Simulation summary

Formula & Symmetry & Functional & Mean first-shell distance at the Co site [Å] \\
\hline
PdCo3Ge2Si2 & Pm & PBE & 2.544 \\
Co₂GeSi & P2₁/c & PBE & 2.463 \\